DFT results

| Formula | Symmetry | System | Theory | Remark | Result |
|---|---|---|---|---|---|
| c-silicon | - | B-Pt pair (B_Si–Pt_Si), charge -1, Cs symmetry, local vibrational mode: the highest of 3, mainly a stretch of Si-B | r2SCAN | - | harmonic wavenumber 688 1/cm; harmonic frequency calculated in the 64-atom host supercell with one k-point 712 1/cm; harmonic local-mode frequency with boron-10 substituted for the defect's boron-11 atom 716 1/cm; wavenumber ν̃ in the harmonic approximation (Si-30 replacing one Si-28 atom 2.01 Å away from the defect's B) 684 1/cm |
| alpha-quartz SiO2 | P3221 | C on Si's site next to Zr on Si's site, charge 0, C1 symmetry, local vibrational mode: the highest of 5, in a phonon gap | RPBE at r2SCAN's lattice | its lab check passed, but had no case like this; the structure may be metastable in r2SCAN | harmonic wavenumber 987 1/cm |
| sinoite (disilicon dinitride oxide) | - | B-vacancy pair (B_Si–V_N), charge 0, C1 symmetry, local vibrational mode: the highest of 2, mainly a stretch of O-B | RPBE at r2SCAN's lattice | its lab check passed, but had no case like this; may lie within the host's longitudinal optical band | harmonic wavenumber 1218 1/cm |
| (0001)-oriented β-Si₃N₄ with 6.0 NH₂ and 6.0 NH surface species per nm² | - | gain peak (mostly the scissor of NH2 bonded to Si) in the infrared difference spectrum (after less before, reacting groups only, field normal to the surface, 20 cm-1 line width) of the step N-HfCl3* + NH3 → N-HfCl2(NH2)* + HCl (earlier: HfCl4 binds at N-H and loses Cl as HCl), 1.5 nm² surface cell | r2SCAN+rVV10 | such values missed their lab check in r2SCAN+rVV10; the product may have lower forms | harmonic wavenumber 1598 1/cm |
| gaseous Se(OH)⁺ | - | triplet, cation of: hydroxoselenium | ωB97X-D3(BJ) | - | harmonic wavenumber of normal mode 1 of 3 in order of increasing frequency 830 1/cm; harmonic wavenumber of normal mode 2 of 3 in order of increasing frequency 933 1/cm; harmonic wavenumber of normal mode 3 of 3 in order of increasing frequency 3667 1/cm |
| 4H-silicon carbide | P6₃mc | Cl-H pair (Cl_C–Hᵢ), 4H polytype, charge 0, Cs symmetry, local vibrational mode: the 2nd highest of 3, a bend or wag of H across its bond to Si | PBEsol at r2SCAN's lattice | - | harmonic wavenumber 1386 1/cm |
| α-aluminum oxide | - | C-C pair (C_Al–C_O), charge -3, C1 symmetry, local vibrational mode: the only one, mainly a stretch of C-C | PBEsol at r2SCAN's lattice | its lab check passed, but had no case like this | harmonic wavenumber 1856 1/cm |
| cubic carbon (C) | Fd3̄m | H-H pair (Hᵢ–Hᵢ), charge 0, C3v symmetry, local vibrational mode: the 2nd highest of 3, shared by the defect's H and H | RPBE at r2SCAN's lattice | - | harmonic wavenumber 3562 1/cm |
| hydroxylated m-HfO₂(001) surface at a bridging OH coverage of 7.6 nm⁻² | - | gain peak (mostly the antisymmetric deformation of CH3 bonded to Si) in the infrared difference spectrum (after less before, reacting groups only, field normal to the surface, 20 cm-1 line width) of the step O-H* + SiMe3(NMe2) → O-SiMe3* + HNMe2, 1.1 nm² surface cell | r2SCAN+rVV10 | such values missed their lab check in r2SCAN+rVV10; the product may have lower forms | harmonic wavenumber 1465 1/cm |
| gaseous SiFBr | - | name: bromofluorosilylene | ωB97X-D3(BJ) | - | harmonic wavenumber of normal mode 1 of 3 in order of increasing frequency 228 1/cm; harmonic wavenumber of normal mode 2 of 3 in order of increasing frequency 436 1/cm; harmonic wavenumber of normal mode 3 of 3 in order of increasing frequency 861 1/cm |
| gaseous GeO(OH)⁺ | - | singlet, cation of: hydroxooxogermanium | ωB97X-D3(BJ) | - | harmonic wavenumber of normal mode 1 of 6 in order of increasing frequency 186 1/cm; harmonic wavenumber of normal mode 2 of 6 in order of increasing frequency 202 1/cm; harmonic wavenumber of normal mode 3 of 6 in order of increasing frequency 783 1/cm; harmonic wavenumber of normal mode 4 of 6 in order of increasing frequency 892 1/cm; harmonic wavenumber of normal mode 5 of 6 in order of increasing frequency 1108 1/cm; harmonic wavenumber of normal mode 6 of 6 in order of increasing frequency 3722 1/cm |